First-principles data

[G0W0@ωB97X-D3(BJ)//ωB97X-D3(BJ)] gaseous Mn(iPr-amd), name: (N,N'-diisopropylacetamidinato)manganese (remark: not checked against measurements): BE of occupied level 25 (levels counted from the highest, degeneracies grouped) = 14.7 eV, BE of occupied level 26 (levels counted from the highest, degeneracies grouped) = 15.2 eV, BE of occupied level 27 (levels counted from the highest, degeneracies grouped) = 16.1 eV, BE of occupied level 28 (levels counted from the highest, degeneracies grouped) = 16.7 eV, BE of occupied level 29 (levels counted from the highest, degeneracies grouped) = 17.3 eV, BE of occupied level 30 (levels counted from the highest, degeneracies grouped) = 18.7 eV
[PBEsol] rock salt AlN with Mg on 25% of the cation sites and Sn on 25% of the cation sites, stress-free, one quasi-random Al24Mg12Sn12N48 cell (remark: the same calculation in r2SCAN+rVV10 missed its lab check): relative energy with respect to the wurtzite phase = 185.0 meV per formula unit
[r2SCAN] interstitial C near the interface of nitrided SiO2 on the polar faces of 4H-SiC, 5.4 Å into the 4H-SiC from interface 2, the C face, (000-1), of 4H-SiC against nitrided SiO2, bonded to 1 C + 2 Si at charge +2, bonded to 4 Si at charge -2 (remark: one site in one model; the same calculation in HSE06 missed its lab check): U_eff (q = +1) = 0.69 eV, U_eff (q = 0) = 1.29 eV
[r2SCAN+rVV10 on rev-vdW-DF2 geometries] clean β-Mo2N-structure W2N(001), tetragonal phase, ordered monolayer of the amine C18H39N (R-NH2 → RNH2*, R = octadecyl), 5.46 molecules/nm², 1 per cell (remark: not checked against measurements): WF of the uncoated surface = 3.92 eV
[ωB97M-V//ωB97X-D3(BJ)] gaseous SbCl2(NEt2), name: dichloro(diethylamido)antimony (remark: not checked against measurements): ionisation energy (vertical) = 8.52 eV, adiabatic electron affinity Eea = 1.50 eV, vertical photodetachment energy of the anion = 3.10 eV
[r2SCAN + one-dimensional multiphonon theory with HSE06 coupling] beta-Ga2O3 [C2/m], Co on Ga's site, on the Ga site with 6 O neighbours at a mean 2.00 Å, net spin 1 μB at charge +1 and 0 μB at charge 0 (remark: the spin is unsure; a lower electronic state was found; the host also self-traps holes; from an extrapolated curve; such values missed their lab check badly, and real capture can be far faster): hole capture cross-section σp at room temperature via direct multiphonon emission, defect charge q = 0 before capture = 2.3e-16 cm²
[r2SCAN+rVV10//rev-vdW-DF2] IrCl(CO)3 adsorbed on Si-terminated IrSi(011) (axes b < a < c) precovered with 3.8 N(CH3)2 per nm², in-plane cell area 1.57 nm² (remark: the same calculation in rev-vdW-DF2 missed its lab check on clean surfaces; it may split as it lands): adsorption energy E_ads (negative = bound) = -2.88 eV
[HISS] InGaZnO4 [P2/m], Al on Ga's site next to Li on Zn's site, with its cations ordered, net spin 1 μB at charge 0 and 0 μB at charge -1 (remark: the pair isn't bound at some charges; such values missed their lab check): vertical PL energy, conduction band electron captured by the defect at q = 0 = 1.58 eV, vertical absorption energy for exciting a valence band electron to the defect at charge 0 = 2.47 eV
[r2SCAN+rVV10] bare Cu(100) surface, band of the symmetric C-H stretch of CH3 bonded to N (2 modes per cell) at the reacting site after the step SiMe3(NMe2) → SiMe3* + NMe2*, in-plane cell area of 1.0 nm² (remark: not checked against measurements; the product may have lower forms): out-of-plane IR intensity per cell = 1.3 km/mol
[r2SCAN] tantalum interfacial diffusion at the coincidence-lattice interface of Ru(0001) against N-terminated TiN(111), coincidence-site match of 16:13 surface cells, θ = 13.9°, TiN strain 0.3%, 0.3% (remark: this method missed its lab check; an idealized interface): activation enthalpy of diffusion in the [2-1-10] direction, including any defect formation enthalpy = 3.54 eV, activation enthalpy of diffusion in the [01-10] direction, including any defect formation enthalpy = 3.54 eV, activation energy in the easiest direction minus the bulk value = -1.55 eV, ΔQ + E_seg for the direction of lowest activation energy, with ΔQ = Qgb − Q_bulk = -3.35 eV
[ωB97M-V/SMD//B3LYP-D4] aqueous cleavage of the In-O bond of In(OH)2(H2O)-OGa(OH)2(H2O) (a cluster model of an oxide of In, Ga, Zn or Sn, such as IGZO or ITO) by oxalic acid, extra explicit waters: 3, etchant: 1 M, path: new group binds to the metal first (remark: this method missed its lab check; includes the metal's uptake of water; the metal may hold too few waters; forms with a further bridge, which can be much lower, were left out): Eel(product complex) − Eel(separated reactants) = -148.3 kJ/mol
[HSE06//r2SCAN+rVV10] AlN(10-10), with one NH2 on each top Al and one H on each top N, after replacing 1.1 NH2 per nm² by Br, 0.93 nm² cell: valence-band maximum (VBM) of the upper half-slab on the absolute vacuum scale = -6.26 eV, E_CBM − E_vac for the slab's top half = -1.16 eV
[r2SCAN] amorphous In-Ga-Zn oxide (In:Ga:Zn = 1:3:6), O atom (bonded to 1 Ga and 3 Zn; 3.80 Å from the defect) at an O vacancy (charge +2; the missing O was bonded to 1 Ga and 2 Zn; nearest metals Zn at 2.3 Å, Zn at 2.4 Å, Ga at 2.5 Å, Zn at 2.9 Å and Ga at 3.0 Å) (remark: such values missed their lab check; a learned potential made the glass): ¹⁷O C_Q = -2.53 MHz, electric-field-gradient (EFG) asymmetry η = 0.86
[LAK on r2SCAN geometries] CdTe (F-43m) with I on 1.56% of the Te sites (2.3×10²⁰ cm⁻³), periodic array of neutral dopants, at the undoped r2SCAN+rVV10 lattice, no spin-orbit coupling (remark: not checked against measurements): ΔE_VBM (doped minus undoped, host cores aligned) = -0.021 eV, spectral weight PKm(k) of the valence band edge state = 97 %, VBM weight on I = 0.2 %, CBM shift upon doping, with host-core alignment = -0.029 eV, spectral weight PKm(k) of the conduction band edge state = 99 %, fraction of the conduction band edge state on iodine = 0.6 %
[HSE06 on r2SCAN geometries] In2O3 (amorphous), O atom (bonded to 3 In at 2.03 to 2.24 Å), no defects, quench #6 (remark: such values missed their lab check; a learned potential made the glass): ¹⁷O C_Q = -5.36 MHz
[HSE06] wurtzite GaN [P63mc], B on Ga's site next to Mn on Ga's site, charge +2, spin 1, about Cs symmetry, nucleus: Ga with 4 N at 1.93 to 2.02 Å, 3.2 Å from the atom with the most spin, mean of 2 alike: ⁶⁹Ga quadrupolar coupling constant CQ = 24.3 MHz, EFG asymmetry (Vxx − Vyy)/Vzz = 0.06, spin-up minus spin-down electron count in the atom's Voronoi cell = 0.006 electrons, s contribution to the site's PAW-sphere spin magnetisation = 0.002 electrons, p-orbital spin population in the atom's PAW sphere = 0.004 electrons